HfZr2N3 [P-3m1], (10-10) surface, slab thickness = 5.5 Å by vdW-DF-C09 -> vacuum work function 3.38 eV
α-molybdenum disilicide [I4/mmm], (001) surface, slab thickness = 15.7 Å by PBEsol -> vacuum work function 4.50 eV; vs experiment: MoSi2 (I4/mmm): work function = 4.73 eV
CrSiTe3, neutral Si-on-Cr antisite in a sheet, 30-atom cell by PBE -> vacuum work function 4.55 eV
niobium(IV) carbide (NbC) [P63/mmc], (11-20) surface, slab thickness = 7.8 Å by PBE -> vacuum work function 3.80 eV; vs experiment: NbC (Fm-3m): work function = 4.02 eV (298 K)
MgCuAl2 [Cmcm], (010) surface, 4.6 Å film by PBE+D4 -> vacuum work function 3.79 eV
NbWSi4 [Cmmm], (010) surface, slab thickness = 4.0 Å by r2SCAN+rVV10 -> vacuum work function 4.54 eV
Nb2CN [P3m1], (11-20) surface, 9.8 Å film by PBE -> vacuum work function 3.85 eV
HfS2, neutral Hf vacancy in a sheet, 36-atom cell by PBE -> vacuum work function 6.39 eV
InGaSSe, Zn_In center in a sheet, site fraction 1/9 by PBEsol (remark: doubtful) -> vacuum work function 5.97 eV
C54 titanium digermanide, (001) surface, slab thickness = 6.5 Å by r²SCAN -> vacuum work function 4.13 eV
WPt [Pmma], (001) surface, 5.0 Å film by PBE -> vacuum work function 5.07 eV
HfPtS2Te2 [Pm], atomically thin sheet, 1 layer thick by rev-vdW-DF2 (remark: doubtful) -> vacuum work function 3.92 eV
marcasite-type iron diselenide, (100) surface, slab thickness = 7.1 Å by PBEsol (remark: doubtful) -> vacuum work function 5.09 eV
Pt2GeSi [Pmc21], (010) surface, slab thickness = 12.2 Å by LDA -> vacuum work function 4.85 eV
Ta2NbCN2 [Amm2], (010) surface, 9.2 Å film by r²SCAN -> vacuum work function 4.59 eV
NbMoS4, As_S center (next to 2 Mo and 1 Nb) in a sheet, x_As = 4.17% by PBEsol -> vacuum work function 6.01 eV
HfZrSe4 [R-3m], (11-20) surface, slab thickness = 5.0 Å by PBEsol (remark: doubtful) -> vacuum work function 4.85 eV
AlCu, (110)-cut slab, ≈14 Å thick, Al → Ga substitution at the outermost Al sites by LDA -> vacuum work function 4.78 eV
NiH, (001) film, about 9 Å thick, with Co for the outermost Ni by LDA -> vacuum work function 5.14 eV
fcc thorium, (110) surface, slab thickness = 10.5 Å by PBEsol -> vacuum work function 3.18 eV; vs experiment: Th (Fm-3m): work function = 3.41 eV
tungsten disulphide (WS2), vanadium substitutional on W in a sheet, +0.5% in-plane biaxial strain, 25% V doping by PBEsol -> vacuum work function 5.77 eV
WC-type niobium mononitride, (11-20) surface, slab thickness = 8.8 Å by PBEsol -> vacuum work function 4.16 eV; vs experiment: NbN (phase not stated): work function = 3.92 eV
ZnPt, (001)-cut slab, ≈7 Å thick, Pt → Cd substitution at the outermost Pt sites by PBE -> vacuum work function 3.80 eV
ZrNbCN [P4/mmm], (110) surface, slab thickness = 4.6 Å by PBE -> vacuum work function 2.82 eV